Computed values

When LaBaLiTeO₆ in #216 is calculated with DFT (r2SCAN) (remark: doubtful), the electron effective mass is 2.13 m_e.
We ran DFT-PBEsol on Zn₂CaS₂Te in #44 and found that its electron effective mass is 0.19 m_e.
When Al₃Ga₅Se₈ in #156 is calculated with PBE+D2, the electron effective mass is 0.48 m_e.
We ran SCAN on AlAgLi₂N₂ in #31 (external pressure of 12 GPa) and found that its electron effective mass is 0.40 m_e.
When Mo₂SSe₃ in #156 (ε_biax = +1% in the (0001) plane) is calculated with DFT (LDA), the electron effective mass is 0.68 m_e.
We ran DFT (LDA) on PbSrTi2O6 in Fm-3m and found that its electron effective mass is 0.57 m_e.
When Mo₄SSe₇ in #156 (ε_biax = -0.5% in the (0001) plane) is calculated with PBE+D3(BJ), the electron effective mass is 0.57 m_e.
We ran DFT-PBEsol on Al₂InF₉ in #123 and found that its electron effective mass is 0.67 m_e.
When Al₂B₂N₃As in #25 (in the unit cell of Al₂B₂N₃P) is calculated with DFT-PBE, the electron effective mass is 0.32 m_e.
When GeSi₃O₈ in #12 is calculated with DFT (LDA), the electron effective mass is 0.48 m_e.
When GaIn₂AlO₆ in #146 is calculated with DFT (LDA), the electron effective mass is 0.24 m_e.
We ran DFT-PBEsol on spinel Rh₂MgO₄ and found that its electron effective mass is 0.57 m_e.